First-principles data

KLi₂SbSe₄ (space group I-42m) by HSE06 → calculated VBM–CBM gap 2.38 eV
BaRu₂O₆ (space group Pbam), (100) slab, 9.0 Å thick film by HSE06 → calculated VBM–CBM gap 0.00 eV
ZrIr₂Zn (space group Fm-3m), (110) slab, 8.9 Å thick film by HSE12+SOC → calculated VBM–CBM gap 0.00 eV
TaMn (space group Pm-3m), (110) slab, 8.6 Å thick film by LDA → calculated VBM–CBM gap 0.00 eV